Computed values

| compound | symmetry | system | method | remark | result |
|---|---|---|---|---|---|
| 2×1-reconstructed Si(100) slab with both atoms of every dimer singly F-terminated | - | C atom (in C4H10Ga; bonded to 2 H, C and Ga; one of 2 alike) of reacted GaEt3 (split into C4H10FGa (with F from the slab, with no bond to the surface) and C2H5 (on Si)), surface concentration Γ = 0.85 nm⁻² | PBEsol ΔSCF on r2SCAN+rVV10 geometries | its lab check passed, but had no case like this; other products may be lower | C 1s XPS binding energy referred to the vacuum level of the surface before adsorption and calibrated to a single measured peak 289.78 eV |
| InGaZnO$_4$ with an amorphous structure | - | O atom (bonded to 2 In and 2 Zn; 3.12 Å from the defect) at an O vacancy holding two H (charge +2; as one H on metal and a hydroxyl; the missing O was bonded to 3 In and 1 Zn; nearest metals In at 2.0 Å, In at 2.3 Å, In at 2.4 Å, Zn at 2.4 Å and Zn at 3.0 Å) | DFT-r2SCAN | not checked against measurements; a learned potential made the glass; without the cell's charged background, about 0.2 eV higher per unit of positive charge; with the core hole its sign may differ | initial-state ΔBE(O 1s) vs. the O mean in the defect-free film 0.26 eV; change in the atom's initial-state O 1s binding energy on introducing the defect 0.34 eV |
| alpha-quartz SiO$_2$ | P3$_2$21 | complex of a carbon-on-silicon substitution and a carbon-on-silicon substitution, charge +1, C1 symmetry, local vibrational mode: the 5th highest of 5, mostly of atoms other than the defect's C and C | DFT-r2SCAN | its lab check passed, but had no case like this; may lie within the host's longitudinal optical band | vibrational frequency in the harmonic approximation 1239 cm-1 |
| (0001)-oriented β-Si$_3$N$_4$ capped with Cl and NH at respective areal densities of 6.0 and 6.0 per nm² | - | etch step (*N)2(*NH)SiCl + HF(g) + NH3(g) → (*N)2(*NH)SiF + HCl(g) + NH3(g) (HF replacing Cl, with NH3 as the proton's relay), simulation cell of 1.50 nm² | r2SCAN+rVV10 | one edge is a state of the slab's back | slab HOMO energy vs. vacuum before the reaction step -6.42 eV; vacuum-aligned LUMO level of the starting slab -1.85 eV; E$_{HOMO}$ of the reacted slab (E$_{vac}$ = 0, any gas product removed) -6.41 eV; E$_{LUMO}$ − E$_{vac}$ of the slab (after the step, any gaseous product desorbed) -1.82 eV |
| decomposition of surface-bound SiHOC(CH$_3$)(CHC(CH$_3$)(O)) to adsorbed acetylacetonate and adsorbed SiH on ruthenium (0001) | - | acac: acetylacetonate | harmonic transition-state theory on RPBE//rev-vdW-DF2 | - | log10 k$_{fwd}$ (s⁻¹) at 200 °C 9.2; log10 k$_{fwd}$ (s⁻¹) at 300 °C 10.0; log10 k$_{fwd}$ (s⁻¹) at 400 °C 10.5; base-10 logarithm of the per-site reverse rate constant in s⁻¹ at 300 °C and unit coverages 9.0 |
| molybdenum (321) surface with adsorbed SiCl | - | in-plane cell area 1.11 nm² | optB88-vdW//rev-vdW-DF2 | - | adsorbate formation energy, averaged over all adsorbates at 7.2/nm², with respect to SiH$_4$(g), HCl(g) and H$_2$(g) -2.41 eV; adsorbate formation energy, averaged over all adsorbates at 9.0/nm², with respect to SiH$_4$(g), HCl(g) and H$_2$(g) -2.16 eV; adsorbate formation energy, averaged over all adsorbates at 9.9/nm², with respect to SiH$_4$(g), HCl(g) and H$_2$(g) -2.02 eV |
| the reaction CH3OH* → CH3O* + H* on Si-terminated hexagonal MoSi2(10-11) | - | - | r2SCAN+rVV10//rev-vdW-DF2 | the same calculation in rev-vdW-DF2 missed its lab check | activation barrier relative to the adsorbed reactant 0.37 eV; apparent activation energy relative to the gas-phase reactant -0.36 eV |
| amorphous ZrO2 on amorphous Al2O3 | - | O atom (bonded to 3 Al at 1.77 to 1.85 Å; 2.4 Å from the defect's centre; 3.7 Å into the amorphous Al2O3 from the interface) at an O vacancy (charge 0; 3.1 Å into the amorphous Al2O3 from the interface) in a stack | r2SCAN ΔSCF on HSE06 geometries | atoms' shifts narrowly missed their lab check; one small model of the interface; includes a wider rearrangement of the stack | XPS binding-energy shift of O 1s from the same atom's defect-free value 0.02 eV |
| interstitial O atom just below the stepped (211) surface of iridium | - | O adlayer at 9.6 at./nm² (7 at./cell), most weakly held atom buried at its energetically preferred site no more than 2.15 Å down, rest of the layer still on the surface | RPBE on rescaled rev-vdW-DF2 geometries | the same calculation in rev-vdW-DF2 missed its lab check on pure metals; metastable, as a structure with another adatom moved lies lower | energy relative to the adsorbed state O* 1.87 eV |
| free-standing HfO$_2$ slab (parent phase: antipolar orthorhombic Pbca, orientation: (211), cation layers: 5) | - | hkl for a 10.0 × 5.2 × 5.0 Å cell, adsorbate-free, in-plane cell optimized, areas quoted as cleaved | r2SCAN+rVV10 | not checked against measurements | surface energy per unit area (mean of both faces) 1.59 J m-2; energy measured from that of the bulk P21/c monoclinic structure 467.8 meV per cation; polymorph energy of the bulk from which the slab was cut, measured from the monoclinic (P21/c) bulk 24.0 meV per cation; unsigned vacuum potential jump ΔV$_{vac}$ between opposite faces 0.00 eV |
| clean Si$_{0.75}$Ge$_{0.25}$(001)-(2×1) surface, pseudomorphically strained to Si (−1.0% strain) | - | reaction Ge (adatom) + Si (top layer) → Ge (top layer) + Si (adatom) (an adatom's exchange into the top layer), A = 2.36 nm² per surface cell | transition-state theory on r2SCAN+rVV10 | not checked against measurements; a spin crossing wasn't calculated; one random arrangement of the alloy | common logarithm of the reaction rate constant over the barrier (s⁻¹) at T = 400 °C 3.6; common logarithm of the reaction rate constant over the barrier (s⁻¹) at T = 600 °C 5.8; common logarithm of the reaction rate constant over the barrier (s⁻¹) at T = 800 °C 7.2; common logarithm of the reaction rate constant over the barrier (s⁻¹) at T = 1000 °C 8.1 |
| dissociative (e,2e) reaction of gas-phase VOF$_2$ leading to neutral VOF and the F⁺ ion | - | - | B2GP-PLYP-D3(BJ)//ωB97X-D3(BJ) | not checked against measurements | 0 K thermochemical threshold energy 23.10 eV |